compound, symmetry, functional, V/N [Å3/atom]
SmMnGa, P4/nmm, GGA-PBEsol, 20